Calculated properties

formula, symmetry, case, method, remark, result
HfSiO4, I41/amd, "vacancy of O next to a vacancy of O, charge +1, spin 1/2, about C2v symmetry, nucleus: Hf with 6 O at 2.09 to 2.21 Å, 2.93 Å from the atom with the most spin", HSE06, "hardly checked against measurements for such a metal; the orbital term is left out, and may be large; the isotropic part lacks core polarization", principal ¹⁷⁷Hf hyperfine value (smallest in size) -25.3 MHz; principal ¹⁷⁷Hf hyperfine value (middle in size) -34.0 MHz; principal ¹⁷⁷Hf hyperfine value (largest in size) -35.2 MHz
quartz (silica), "P3_221, trigonal", "V_O–V_O complex, charge +1, spin 1/2, about C1 symmetry, nucleus: O with 2 Si at 1.61 to 1.64 Å, 3.35 Å from the atom with the most spin", HSE06, this charge is never the stable one, net p spin on the atom (in its PAW sphere) 0.019 electrons
amorphous Si3N4 with 4.3×10¹⁴ cm⁻² NH2 and 4.3×10¹⁴ cm⁻² NH, -, "reaction N-H* + MoO2(acac)2 → N-MoO2(acac)* + Hacac (MoO2(acac)2 = bis(acetylacetonato)dioxomolybdenum) at a full inhibitor layer of acetylacetone (enol) (bound by Hacac + NH2* → C5H7O2* + NH3; 3.4 per nm²), less one molecule per cell,, 1.16 nm² cell, gas at 10 Pa", transition-state theory on rev-vdW-DF2//r2SCAN+rVV10, not checked against measurements; crowded by its periodic images; its edge-sharing tetrahedra may be unusually reactive; one patch of a glass that a learned potential made; the slab has a lower form; with estimated vibrations, Arrhenius activation energy of the reaction from the adsorbed state (250 °C) 2.06 eV; log10 of the rate constant of the reaction from the adsorbed state in s⁻¹ (250 °C) -8.2
FeAl, Pm-3m, slip by 1/2[1-11] on (110), r²SCAN, not checked against measurements, unstable stacking fault energy (relaxed only along the normal) 806 mJ/m²; fraction of the slip at the energy's maximum (relaxed only along the normal) 0.5; greatest restoring stress (relaxed only along the normal) 10.90 GPa; fault energy after the whole slip (relaxed only along the normal) 107 mJ/m²
gas-phase reaction TiH(NMe2)3 → Ti(NMe2)2 + HNMe2, -, -, transition-state theory on ωB97M-V//PBE0-D3(BJ), "not checked against measurements; the saddle lies below the separated products; unsure, as CCSD(T) disagrees; the program warned about an electronic state; the products need a change of spin", log10 of the high-pressure rate constant in s⁻¹ (200 °C) -8.3; log10 of the high-pressure rate constant in s⁻¹ (300 °C) -4.5; log10 of the high-pressure rate constant in s⁻¹ (400 °C) -1.8
a single Mo adatom on Cu(100) with Pd in a quarter of its top layer, -, -, r2SCAN+rVV10, the added element's arrangement is assumed, energy change on exchange with a surface atom -0.457 eV
reduced-density amorphous InGaZnO4 (ρ = 4.75 g cm⁻³), -, "In atom (with a share of the trapped electrons; neighbours O at 2.12, 2.14 and 2.19 Å; nearest metal Zn at 2.57 Å; 3.12 Å from the defect) at interstitial H (charge -1; as a hydroxyl; nearest metals Zn at 2.6 Å, In at 2.7 Å, Ga at 2.7 Å, Zn at 2.8 Å and Ga at 2.9 Å)", LAK on r2SCAN geometries, "such values missed their lab check, which had only other elements; a learned potential made the glass; metals trap two of the electrons, and in HSE06 such forms are almost never as stable as charge +1; includes a lasting rearrangement of the glass", quadrupole coupling C_Q of ¹¹⁵In -404 MHz; field-gradient asymmetry η 0.61
atomic sulfur (one atom) on a freestanding monolayer h-BN nanosheet with a single N-site vacancy, -, "the relaxed defect's two sides differ, and one is called the upper, where it lands from above", rev-vdW-DF2 on r2SCAN+rVV10 geometries, -, net spin moment 1 μB
(112) surface of tetragonal (P42/nmc) ZrO2, -, "indexed on the primitive cell, with water at a chemical potential of -1.5 eV from a free molecule's energy at 0 K, lowest termination found", r2SCAN+rVV10, not checked against measurements, water coverage 5.4 H2O per nm²
SiH3OC(CH3)(CHC(CH3)(O)) adsorbed on Si-terminated MnP-type RhSi(011) (axes b < a < c), -, -, RPBE//rev-vdW-DF2, "the same calculation in rev-vdW-DF2 missed its lab check; a lower, chelated state may have been missed", "adsorption energy (negative if bound) -0.30 eV; formation energy (against CH4(g), H2O(g), SiH4(g) and H2(g)) 5.91 eV"
gas-phase ion-pair formation e⁻ + Si(NH2)(OMe) → Si(OMe)⁺ + NH2⁻ + e⁻, -, -, B2GP-PLYP-D3(BJ)//ωB97X-D3(BJ), not checked against measurements, thermochemical threshold energy at 0 K 9.90 eV
Ga2O3 in the amorphous phase, -, "O atom (neighbours Ga at 1.83 Å (which has 4 O), Ga at 1.84 Å (4 O), Ga at 1.86 Å (4 O); 2.45 Å from the defect) at an O vacancy holding one H (charge +1; as H on metal; the missing O was bonded to 3 Ga; nearest metals Ga at 1.8 Å, Ga at 1.8 Å, Ga at 2.6 Å, Ga at 3.1 Å and Ga at 3.4 Å)", r2SCAN ΔSCF, "not checked against measurements; a learned potential made the glass; without the cell's charged background, about 0.2 eV higher per unit of positive charge", core-level O 1s binding-energy shift (relative to its element's mean in the defect-free film) 0.64 eV